Simulation summary

Formula; Space group; Functional; Density of states N(E) averaged over approximately E_F ± 0.2 eV [states/eV per atom]
V4W5; I4/mmm; DFT-PBEsol; 0.713